DFT results

Formula & Symmetry & System & Functional & Remark & Result \\
\hline
amorphous Al$_2$O$_3$ surface with an OH density of 7.2 nm⁻² & - & reaction C6H6N* + H2O → aniline + OH* at a full inhibitor layer of aniline (bound by aniline + OH* → C6H6N* + H2O; 4.5 per nm²), 1.11 nm² supercell & ωB97M-V//r²SCAN+rVV10 & r2SCAN+rVV10 missed its lab check on layers' densities and losses; a higher saddle may lie on the way; one patch of a glass that a learned potential made; the slab has a lower form & energy barrier with respect to the adsorbed state 1.38 eV; ΔE‡ relative to the separated reactants 0.48 eV \\
InGaZnO$_4$ (amorphous, quench rate = 3 K/ps) & - & O atom (bonded to 1 In, 2 Ga and 1 Zn; 3.17 Å from the defect) at interstitial H (charge -1; as H on metal; nearest metals Zn at 1.7 Å, Ga at 1.8 Å, Ga at 3.0 Å, Zn at 3.3 Å and Ga at 3.3 Å) & LAK on r²SCAN geometries & such values missed their lab check; a learned potential made the glass; usually not the lowest form at this charge; includes a lasting rearrangement of the glass & C_Q (e²qQ/h) of ¹⁷O -2.71 MHz \\
a free-standing (-111) film of 5 cation layers cut from monoclinic (P21/c) Hf0.5Zr0.5O2 & - & Hf and Zr in alternate planes, with 1 × (O added as a peroxide) on each face per 44 Å² cell & LDA on r²SCAN+rVV10 geometries & not checked against measurements & surface energy (mean of both faces, relative to the crystal and free O2 at 0 K) 1.26 J/m2; energy above the monoclinic bulk (space group P21/c), with O$_2$ referenced to the free molecule at 0 K 346.7 meV per cation; energy of the peroxide-bearing film minus that of the bare film and the O$_2$ consumed, per added O -0.215 eV; unsigned vacuum potential jump ΔV$_{vac}$ between opposite faces 0.02 eV \\
[Co(H$_2$PO$_2$)(H$_2$O)$_5$]⁺(aq) & - & octahedral, quartet, ligand bound by 1 O; ligand, in any protonation state: hypophosphite & ωB97M-V/SMD//B3LYP-D4 with 12 explicit outer waters & - & sum of IAO charges on the outer-shell water molecules 0.25 e \\
3C-SiC (F-43m) containing 1.8×10²¹ cm⁻³ of substitutional As_C (3.7% of the C sublattice) & - & non-SOC calculation, ordered array of neutral impurities, host at its undoped r2SCAN lattice constants & LAK on r²SCAN geometries & the same calculation in HSE06 missed its lab check & rigid-band electron optical effective mass of the undoped host at equal carrier density 0.388 mₑ; unscreened intraband plasma energy ħω_p of the dopant-free host with the Fermi level rigidly shifted to the same electron density 2.52 eV \\
Cl-terminated Si(001)-(2×1) under +3.0% biaxial strain & - & reaction SiCl2(g) + Cl* → SiCl3* (insertion in a surface bond) at a surface Si atom, 2.51 nm² surface cell & transition-state theory on RPBE//r²SCAN+rVV10 & not checked against measurements & common logarithm of the barrier-crossing frequency per free site, in s⁻¹, from the gas at 1 Torr and 400 °C -6.1; common logarithm of the barrier-crossing frequency per free site, in s⁻¹, from the gas at 1 Torr and 600 °C -4.4; common logarithm of the barrier-crossing frequency per free site, in s⁻¹, from the gas at 1 Torr and 800 °C -3.2; common logarithm of the barrier-crossing frequency per free site, in s⁻¹, from the gas at 1 Torr and 1000 °C -2.4 \\
the gas-phase protolysis Co(acac)2 + HCOOH → Co(HCOO)(acac) + Hacac & - & Hacac: acetylacetone (enol), acac: acetylacetonate & ωB97X-D3(BJ) & - & internuclear separation of the reacting Co–O bond in the first reactant 1.95 Å; Mayer bond index for the Co-O bond that reacts in the first reactant 0.97; Hirshfeld charge q_Co in reactant 1 0.43 e; reacting H-O bond distance in reactant 2 0.97 Å; H-O Mayer BO (reacting bond, reactant 2) 0.95 \\
4H-SiC & P63mc & Se on C's site, 4H polytype, hexagonal (h) C site, neutral, 1e20 defects/cm³ & HSE06 (partly with r²SCAN force constants) + T-matrix and Boltzmann transport & the same calculation in r2SCAN missed its lab check; from a small supercell, whose images affect the defect strongly & in-plane (⊥ c) lattice thermal conductivity at room temperature 181 W m-1 K-1; phonon thermal conductivity parallel to the c-axis at room temperature 162 W m-1 K-1 \\